Computed values

one Fe atom on free-standing graphene with a four-atom hole (one C and its three neighbours), where it lands
functional: r2SCAN+rVV10
remark: the spin state depends on the k-mesh
site-projected moment of Fe (Hirshfeld scheme): 2.48 μ_B
M_tot: 2 μ_B